Calculations on the initial uptake of Ge2H6 with no inhibitor on H-Si(100) (2×1, singly terminated dimer atoms) relative to a-SiO2 at a surface OH coverage of 4.1 nm⁻² (precursor at 10 Pa) with transition-state theory on ωB97M-V//r2SCAN+rVV10 (no better than guessing on published processes) (remark: r2SCAN+rVV10 missed its lab check on sticking probabilities; first steps on ideal surfaces, not a film's selectivity; one patch of a glass that a learned potential made; the slab has a lower form; this approach missed its lab check on selectivity) yield a log10 uptake rate ratio (H-terminated Si/SiO2) at 400 °C of -5.7, a log10 uptake rate ratio (H-terminated Si/SiO2) at 500 °C of -4.8 and a log10 uptake rate ratio (H-terminated Si/SiO2) at 600 °C of -4.2.